DFT results

## ZrMnZn2Cu2 (Imm2)
PET-OMat-S (machine-learned potential) results
S-wave velocity of the polycrystalline material: 2.698 km s⁻¹
Debye temperature derived from elastic moduli: 366.6 K

## RhSbSe4 (C2/m), sheet, 3 layers
HSE06+D3 results
EA: 4.85 eV

## Sc₃Au₂Al₃Zn (#8)
r2SCAN results
DOS near EF (about ±0.4 eV): 0.524 states/eV per atom

## InAl₂PSb₂ (#156), neutral Al-on-P antisite (Al_P), 54 atoms per supercell
r2SCAN results
calculated width of the largest electronic gap close to EF: 0.316 eV
calculated gap between the highest occupied and lowest unoccupied levels: 0.000 eV

## Nb₄AlC₂ (#63)
r2SCAN+D3(BJ)-ATM+SOC results
DOS near EF (about ±0.4 eV): 0.402 states/eV per atom

## BiSO₃F (001) (#11), 12.9 Å slab
HSE06 results
EA: 3.22 eV

## ZrGeO₄ (#15), Be on the Ge site (Be_Ge), on 1 of 4 sublattice sites
HSE06 results
a: 6.825 Å
b-axis lattice constant: 10.52 Å
c: 4.813 Å
average of the 4 shortest interatomic distances from the doping site: 1.694 Å
atomic volume change ΔΩ/Ω0: -1.114 %

## LaRuAsO (#129)
MACE-MPA-0 (machine-learned potential) results
enthalpy of formation: -1.96 eV atom⁻¹